Simulation summary

Q: What does rVV10 give for CrCoTe (space group Cmcm) (at 4 GPa)?
A: The density of states N(E) averaged over approximately EF ± 0.2 eV is 0.585 states/eV per atom, the shear modulus (VRH average) is 51.53 GPa, the VRH Young's modulus is 128.2 GPa and the Poisson's ratio (Voigt–Reuss–Hill average) is 0.244.

Task: estimate the PBEsol+SOC result for TiZr2Cu (space group P4mm) (on the lattice of TiMo2Cu).
Answer: density of states N(E) averaged over approximately EF ± 0.2 eV 1.123 states/eV per atom and average electron speed at the Fermi level 3.012 10⁵ m/s